Within rev-vdW-DF2, the reaction Al(acac)Cl* → Al(acac)* + Cl* on Al-terminated Ni2Al3(10-11) (acac: acetylacetonate) (remark: the saddle has no imaginary mode on a rigid slab) is found to have an Al–Cl distance in the transition state, breaking bond of 2.56 Å, a net Bader charge on the adsorbate in the activated complex of -2.17 e and a ΔE_ZPE‡ for the forward reaction of -0.03 eV.